{"formula": "wurtzite AlN", "sg": "P63mc", "case": "B on Al's site next to Y on Al's site, in its lowest form at each charge", "xc": "HSE06", "remark": "it may have changed its form; not checked against measurements", "formation enthalpy change of the defect in charge state 0 with -2% equibiaxial strain in the (001) plane [meV]": 296}